First-principles data

| Compound | Case | Functional | Remark | Result |
|---|---|---|---|---|
| TiN(111), with a full layer of O in the places of the next N, and H on one O in three | reaction O-H* + MoOF4 → O-MoF4(OH)*, 0.93 nm² cell, gas at 10 Pa | transition-state theory on optB88-vdW//r²SCAN+rVV10 | r2SCAN+rVV10 missed its lab check on sticking probabilities; crowded by its periodic images; the adsorbed molecule is an ion | log10 of the rate constant from the adsorbed state in s⁻¹ at 250 °C 9.3 |
| a-Si3N4 with 4.3 NH2/nm² and 4.3 NH/nm² | reaction [C2H3O2]* + MoO2Cl2 → Cl* + [C2H3O2]MoO2Cl at a full inhibitor layer of acetic acid (bound by AcOH + NH2* → C2H3O2* + NH3; 4.3 per nm²), 1.16 nm² cell, gas at 10 Pa | transition-state theory on HSE06-D3(BJ)//r²SCAN+rVV10 | not checked against measurements; from a constrained structure, not a true saddle; its edge-sharing tetrahedra may be unusually reactive; one patch of a glass that a learned potential made; the slab has a lower form; with estimated vibrations | log10 of the rate constant from the adsorbed state in s⁻¹ at 400 °C -2.8 |